| formula | case | method | remark | adsorption energy (negative if bound) [eV] |
|---|---|---|---|---|
| hexafluorobutadiene adsorbed on Si(110), with one H on each top Si atom | coverage 0.80 per nm², intact | rev-vdW-DF2//r2SCAN+rVV10 | not checked against measurements | -0.29 |